First-principles data

the O + O system (two neutral atoms in free space) (most stable electronic state found, E = 0 for the dissociated atoms) was studied in scalar-relativistic CCSD(T) (remark: not checked against measurements; the basis may hold a barely bound electron too tightly), where its interatomic potential energy U(r) at r = 0.7 Å equals 37.28 eV.

Within DFT-r2SCAN, a Zn atom (bonded to 4 O; to 5 O without the defect; 3.37 Å from the defect) at an O vacancy holding two H (charge 0; as two H on metals; the missing O was bonded to 3 In and 1 Zn; nearest metals In at 2.1 Å, Zn at 2.1 Å, In at 2.2 Å, In at 2.6 Å and Zn at 2.9 Å) in indium zinc oxide (amorphous, 1 In per 3 Zn) (remark: not checked against measurements; a learned potential made the glass; with the core hole its sign may differ) is found to have a Zn 1s binding energy shift in the initial-state approximation, relative to the Zn mean in the pristine film of 0.12 eV and a Zn 1s binding energy shift without final-state effects, relative to the same atom in the absence of the defect of 0.28 eV.

the conversion of CH* + O* to OH* + C* on the Ru(101̄5) slab was studied in optB88-vdW//rev-vdW-DF2 (remark: not checked against measurements), where its reaction energy for separately adsorbed reactants and products equals 0.40 eV.

the gas-phase reaction MoO2Br2 + cyclo[NHSiH2NHSiH2] → MoO(cyclo[NSiH2NHSiH2])(OH)Br2 (second reactant: a molecular model of a silazane ring of two Si; surface modeled: silicon nitride) was studied in PBE0-D3(BJ)//ωB97X-D3(BJ) (remark: not checked against measurements; a structure keeps a stray imaginary mode), where its ΔH_r(T = 298 K) equals -10.4 kJ/mol.

Within non-spin-polarized r²SCAN+rVV10//rev-vdW-DF2, *SiH₂F → *SiH₂ + *F over W(110) (remark: the same calculation in rev-vdW-DF2 missed its lab check; these minima needn't be the lowest) is found to have an activation barrier of the forward step, referenced to the local minimum just before the saddle point of 0.203 eV and a reverse E_a from the product-side minimum next to the TS of 0.291 eV.

Within ωB97M-V/SMD//B3LYP-D4 with no outer waters, [Hf(C₂H₅O₇P₂)(OH)(H₂O)₃](aq) (pentagonal bipyramidal, singlet, ligand bound by 3 phosphoryl O, protonated at alcohol O and phosphoryl O; ligand, in any protonation state: 1-hydroxyethane-1,1-diphosphonate) is found to have a HOMO level of -9.664 eV, a LUMO energy level (E_LUMO, potentially a diffuse state) of 0.528 eV, a ΔG_solv (implicit solvent) of -307.3 kJ/mol and a net dipole moment of 24.88 D.

the dissociative attachment process e + InHCl → H⁻ + InCl in the gas phase was studied in CCSD(T)//ωB97X-D3(BJ) (remark: not checked against measurements), where its thermochemical onset at 0 K equals 0.00 eV.

A Ge–Al defect pair (GeSi–AlSi) in α-quartz O₂Si (P3₂21) (charge 0, spin 1/2, about C1 symmetry, nucleus: O with 1 Si at 1.62 Å and 1 Ge at 1.71 Å, 2.82 Å from the atom with the most spin) was studied in r²SCAN on HSE06 geometries (remark: HSE06, which gave the structure, may spread the hole too far), where its e²qQ/h for ¹⁷O equals -6.63 MHz and its spin density integrated over the atom's Voronoi cell equals 0.040 electrons.

the third transition state in the aqueous cleavage of the Si-Si bond of Si(OH)2-Si on an edge of a ten-atom cage cut from silicon and capped with H, as on a (100) face (a cluster model of silicon) by OH⁻ (3 further explicit waters, etchant at 1 mol/L, associative path; at this point: H transfer) was studied in B3LYP-D4/C-PCM, where its length of the Si–Si bond to the leaving group equals 4.218 Å and its magnitude of the imaginary wavenumber equals 1236 cm⁻¹.

Within r²SCAN+rVV10, a 3-atom Au cluster on TiN(111) terminated by a complete O layer at the positions of the next N layer (lowest-energy isomer identified, without surface reaction) (remark: this method missed its lab check; rests on an intact structure that is metastable against reacting with the surface; an idealized termination) is found to have a binding energy per atom relative to isolated adatoms (positive = bound) of 1.48 eV, an energy cost of splitting off one atom as an isolated adatom of 2.15 eV, an energy per atom relative to the bulk metal of 1.74 eV and a binding energy per atom relative to free atoms (positive = bound) of 2.08 eV.

Cu_i in amorphous HfO₂ (q = +1, E_F = E_g/2 above the VBM, average of the lowest-energy sites of all cells) was studied in DFT-r2SCAN (remark: not checked against measurements; a learned potential made the glass; the glass settled further in some cells), where its E_sol (ref. bulk Cu) equals 0.89 eV and its E_sol (ref. free Cu atom) equals -3.00 eV.

Within DFT-HSE06, lutetium-doped ZrO₂ in the polar Pca2_1 phase, Lu on 12.5% of cation sites with compensating V_O on 3.12% of O sites (zero stress, single Zr₂₈Lu₄O₆₂ SQS, single domain, axis 1 ∥ long axis, axis 3 ∥ P (fluorite reference)) (remark: not checked against measurements; the polar phase is strongly distorted; uncertain, as one strain is very soft) is found to have a piezoelectric strain constant d31 of 0.4 pm/V, a piezoelectric strain constant d32 of -3.3 pm/V, a piezoelectric strain constant d15 of -1.3 pm/V and a piezoelectric strain constant d24 of 16.6 pm/V.